crystal  space group  case  method  remark  result
rutile GeO<sub>2</sub>  -  silicon-for-germanium substitution, charge 0, atom: O with 1 Si at 1.85 Å and 2 Ge at 1.90 Å, 1.8 Å from the defect  r²SCAN  -  ground-state Bader charge of O -1.39 e; change in O Bader charge relative to the perfect crystal -0.10 e
(-111)-oriented monoclinic ZrO<sub>2</sub> after surface hydroxylation (4.5 × 10¹⁴ OH/cm² in bridging sites)  -  surface O atom (bonded to 3 Zr, and to Zr of the adsorbate; 0.9 Å below the adsorbate-free surface's top heavy atom) beside the adsorbed product of the step O-Zr(C5H5)(NMe2)2* + O3 → O-Zr(NMe2)2(C5H5O3)* (earlier: ZrCp(NMe2)3 binds at O-H and loses NMe2 as HNMe2), adsorbed at a surface density of 0.75 × 10¹⁴ per cm²  r2SCAN on r2SCAN+rVV10 geometries  the product may have lower forms  ground-state Bader charge of O -1.36 e; atoms-in-molecules (AIM) charge on O with the core vacancy present and its charge counted -0.84 e
(-111)-oriented monoclinic HfO<sub>2</sub> after surface hydroxylation (2.3 × 10¹⁴ terminal and 2.3 × 10¹⁴ bridging OH groups/cm²)  -  surface O atom (bonded to Hf, and to Hf of the adsorbate; accepting an H bond from O; level with the adsorbate-free surface's top heavy atom) beside the adsorbed product of the step O-Hf(NMe2)3* + O3 → O-Hf(NMe2)2(NMeCH2-OOOH)* (earlier: Hf(NMe2)4 binds at O-H and loses NMe2 as HNMe2), adsorbed at a surface density of 0.76 × 10¹⁴ per cm²  r2SCAN on r2SCAN+rVV10 geometries  the product may have lower forms  ground-state Bader charge of O -1.25 e; atoms-in-molecules (AIM) charge on O with the core vacancy present and its charge counted -0.76 e
added oxygen atom in amorphous WSi<sub>2</sub>  -  most stable position in a single cell, silicon neighbors at 1.70, 1.75 and 1.91 Å  r²SCAN  a learned potential made the glass  Bader atomic charge q(O) -1.74 e; approximate partial molar volume of oxygen (per atom) 7.7 Å^3; largest shift in a host atom's position (one silicon atom) 0.53 angstrom
Ru(0001) slab with an ordered (2×2) overlayer of O adatoms in threefold hcp positions (¼ monolayer)  -  O atom (bonded to C, and to Ru of the surface) of intact adsorbed acetone, adsorbed at a surface density of 0.99 × 10¹⁴ per cm²  r2SCAN on r2SCAN+rVV10 geometries  -  ground-state Bader charge of O -1.17 e; atoms-in-molecules (AIM) charge on O with the core vacancy present and its charge counted -0.75 e; Bader electrons gained by the adsorbate upon core-hole creation (overestimates the charge transfer) 0.74
HfZrO4  Pc  Al on Hf's site next to F on O's site, polar orthorhombic phase, Hf and Zr in alternate (001) planes, charge 0, on the O site with 2 Hf at 2.04 to 2.13 Å and 1 Zr at 2.17 Å  r²SCAN  -  O Bader charge (one atom, 2.0 Å from the defect center) -1.40 e; O Bader charge (one atom, 2.2 Å from the defect center) -1.41 e; O Bader charge (one atom, 2.3 Å from the defect center) -1.42 e; O Bader charge (one atom, 2.5 Å from the defect center) -1.43 e; O Bader charge (one atom, 2.7 Å from the defect center) -1.27 e; q<sub>Bader</sub>(O) for one atom 2.9 Å from the defect center (lower of 2 distinct values at this distance) -1.40 e
2H-WSe2  P63/mmc  O on Se's site next to interstitial H, 2H polytype, at the measured lattice, charge -1, atom: O with 1 H at 1.00 Å and 3 W at 2.21 Å, part of the defect  r²SCAN  -  ground-state Bader charge of O -1.26 e
α-quartz SiO<sub>2</sub>  P3<sub>2</sub>21  oxygen vacancy adjacent to a phosphorus-for-silicon substitution, charge +1, atom: O with 1 P at 1.56 Å and 1 Si at 1.69 Å, 1.6 Å from the defect  r²SCAN  -  ground-state Bader charge of O -1.57 e; change in O Bader charge relative to the perfect crystal 0.05 e
MgO with a hydroxylated (111) face carrying bridging OH at an areal density of 13.1 nm⁻²  -  surface O atom (bonded to 3 Mg, and to Mg of the adsorbate; 0.1 Å above the adsorbate-free surface's top heavy atom; one of 2 alike) beside the adsorbed product of the step O-H* + O-Mg(C5H5)* → (O)2Mg* + CpH (earlier: MgCp2 binds at O-H and loses Cp as CpH), adsorbed at a surface density of 1.09 × 10¹⁴ per cm²  r2SCAN on r2SCAN+rVV10 geometries  the product may have lower forms  ground-state Bader charge of O -1.62 e; atoms-in-molecules (AIM) charge on O with the core vacancy present and its charge counted -0.90 e; full span of initial-state O 1s XPS shifts within the set of like atoms (highest − lowest) 0.08 eV
amorphous HfO<sub>2</sub> sandwiched between two W(110) electrodes  -  O atom (bonded to 3 Hf at 2.04 to 2.27 Å; 3.5 Å into the amorphous HfO2 from the electrode's outer plane) in a stack  r²SCAN  one small model of the interface; the stack has a lower, rebuilt form  ground-state Bader charge of O -1.38 e; electron gain Δn at the core-hole site (bands within ~1 eV of E<sub>F</sub>) -0.01
bare Si(100) p(2×2) surface with tilted dimers  -  O atom (bonded to C, and to Si of the surface) of intact adsorbed CF3COOH, adsorbed at a surface density of 0.85 × 10¹⁴ per cm²  r2SCAN on r2SCAN+rVV10 geometries  at best metastable, as a reacted form is lower  ground-state Bader charge of O -1.33 e; atoms-in-molecules (AIM) charge on O with the core vacancy present and its charge counted -0.79 e; Bader electrons gained by the adsorbate upon core-hole creation (overestimates the charge transfer) 0.32
hydroxylated hexagonal La2O3(0001), with 10.0 OH per nm²  -  O atom (in CH3O3S; bonded to S, and to La of the surface; accepting an H bond from O) of the adsorbed product of the step OH* + MeSO3H → O3SMe* + H2O, coverage 0.83 per nm²  r2SCAN on r2SCAN+rVV10 geometries  one of several forms of this termination; the surface is metastable, as it has a lower form; the product may have lower forms  ground-state Bader charge of O -1.38 e
4H-SiC(0001), with one OH on each top Si atom  -  surface O atom (bonded to H and Si, and to Al of the adsorbate; level with the adsorbate-free surface's top heavy atom; one of 3 alike) beside intact adsorbed AlCl3, coverage 1.02 per nm²  r2SCAN on r2SCAN+rVV10 geometries  an idealized termination  ground-state Bader charge of O -1.55 e; atoms-in-molecules (AIM) charge on O with the core vacancy present and its charge counted -1.01 e
InGaZnO4  P2/m  Al on Zn's site next to interstitial F, Ga and Zn ordered in rows, charge 0, atom: O with 1 Al at 1.79 Å, 1 Ga at 1.79 Å, 1 Zn at 2.10 Å and 1 F at 2.30 Å, 1.8 Å from the defect  r²SCAN  -  ground-state Bader charge of O -1.42 e; change in O Bader charge relative to the perfect crystal -0.12 e
bare, unpassivated (10-10) GaN  -  O atom (in C5H7O2; bonded to C, and to Ga of the surface; one of 2 alike) of reacted acetylacetone (enol) (split into C5H7O2 (on Ga) and H (on N)), adsorbed at a surface density of 1.01 × 10¹⁴ per cm²  r2SCAN on r2SCAN+rVV10 geometries  other products may be lower  ground-state Bader charge of O -1.26 e; atoms-in-molecules (AIM) charge on O with the core vacancy present and its charge counted -0.75 e; Bader electrons gained by the adsorbate upon core-hole creation (overestimates the charge transfer) 0.22; full span of initial-state O 1s XPS shifts within the set of like atoms (highest − lowest) 0.13 eV
cubic Y<sub>2</sub>O<sub>3</sub>  Ia-3  antimony-for-yttrium substitution, charge 0, on the Y site with 6 O at 2.28 Å, atom: O with 3 Y at 2.17 to 2.26 Å and 1 Sb at 2.52 Å, 2.5 Å from the defect  r²SCAN  -  ground-state Bader charge of O -1.43 e; change in O Bader charge relative to the perfect crystal 0.04 e
an extra O atom in amorphous W2N  -  in one cell, at the highest saddle of the easiest endless path, with nearby atoms W 1.92, W 1.94, W 2.19, W 2.23 Å away  r²SCAN  a learned potential made the glass  Bader atomic charge q(O) -1.23 e; approximate partial molar volume of oxygen (per atom) 10.6 Å^3; largest shift in a host atom's position (one tungsten atom) 0.49 angstrom
TiN(111), with a full layer of O in the places of the next N, and H on one O in three  -  surface O atom (bonded to 3 Ti, and to Al of the adsorbate; 0.1 Å above the adsorbate-free surface's top heavy atom) beside intact adsorbed AlCl3, coverage 1.08 per nm²  r2SCAN on r2SCAN+rVV10 geometries  an idealized termination  ground-state Bader charge of O -1.47 e; atoms-in-molecules (AIM) charge on O with the core vacancy present and its charge counted -0.91 e
hydroxylated α-Al<sub>2</sub>O<sub>3</sub>(0001) (15.3 bridging OH/nm²)  -  surface O atom (bonded to 2 Al, and to Si of the adsorbate; accepting an H bond from O; 0.1 Å above the adsorbate-free surface's top heavy atom) beside the adsorbed product of the step O-H* + SiH2Cl2 → O-SiH2Cl* + HCl, adsorbed at a surface density of 0.73 × 10¹⁴ per cm²  r2SCAN on r2SCAN+rVV10 geometries  the product may have lower forms  ground-state Bader charge of O -1.63 e; atoms-in-molecules (AIM) charge on O with the core vacancy present and its charge counted -0.94 e
Ir(111) surface with a 1/4 ML (2×2) oxygen overlayer in fcc hollow sites  -  surface O atom (bonded to 3 Ir, and to Sn of the adsorbate; level with the adsorbate-free surface's top heavy atom) beside intact adsorbed Sn(NMe2)4, adsorbed at a surface density of 0.98 × 10¹⁴ per cm²  r2SCAN on r2SCAN+rVV10 geometries  partly dissociated, with a bond stretched by over 18%  ground-state Bader charge of O -0.91 e; atoms-in-molecules (AIM) charge on O with the core vacancy present and its charge counted -0.69 e
monoclinic HfO2(010) between TiN(001) electrodes  -  added O atom (bonded to 2 Hf at 2.02 to 2.10 Å and 1 Ti at 2.07 Å; 2.1 Å into the monoclinic HfO2(010) from the electrode's outer plane) at interstitial O (2.1 Å into the monoclinic HfO2(010) from the electrode's outer plane) in a stack  r²SCAN  one small model of the interface; the stack has a lower, rebuilt form; includes a wider rearrangement of the stack; atoms move off their sites  ground-state Bader charge of O -1.33 e; electron gain Δn at the core-hole site (bands within ~1 eV of E<sub>F</sub>) -0.01
orthorhombic Hf0.5Zr0.5O2 between TiN(111) electrodes  -  O atom (bonded to 2 Zr at 2.14 to 2.37 Å and 2 Hf at 2.14 to 2.15 Å; 3.3 Å from the defect's centre; 3.9 Å into the orthorhombic Hf0.5Zr0.5O2 from the electrode's outer plane that the polarization points away from) at N on O's site (1.4 Å outside the electrode's outer plane that the polarization points away from) in a stack  r²SCAN  one small model of the interface; the stack's own moments are left out  ground-state Bader charge of O -1.37 e; electron gain Δn at the core-hole site (bands within ~1 eV of E<sub>F</sub>) 0.00
gaseous 1-dimethylamino-2-methyl-2-propanol (Hdmamp)  -  O atom (bonded to H and C), isolated molecule  r2SCAN on r2SCAN+rVV10 geometries  -  ground-state Bader charge of O -1.17 e; atoms-in-molecules (AIM) charge on O with the core vacancy present and its charge counted -0.77 e
beta-Ga<sub>2</sub>O<sub>3</sub>  -  gold-for-gallium substitution, charge state 0, at the Ga site coordinated by 6 O at 1.94–2.07 Å  r²SCAN  -  O Bader charge (one atom, 3.4 Å from the defect center) -1.29 e; Ga Bader charge (mean of 4 atoms, 3.4 Å from defect centre) 1.91 e